First-principles data

[rev-vdW-DF2//r²SCAN+rVV10] acetic acid adsorbed on GaN(10-10), with one NH2 on each top Ga and one H on each top N, coverage 1.01 per nm², reacted: split into C2H3O2 (unbound) and H (on N), 1 O-H bond opened (remark: not checked against measurements; other products may be lower): ΔE_ads, reactive, from the gas phase (exothermic < 0) = -1.15 eV